Calculated properties

With r²SCAN+rVV10, we obtain for a Ni$_{Mn}$ center (3-fold site) in hexagonal Mn$_{3}$ZnC$_{2}$ (P6$_{3}$/mmc, No. 194) (substitution level 1/24) (remark: doubtful: it includes the strain energy of another functional's geometry) a substitution energy E$_{sub}$ of 0.80 eV.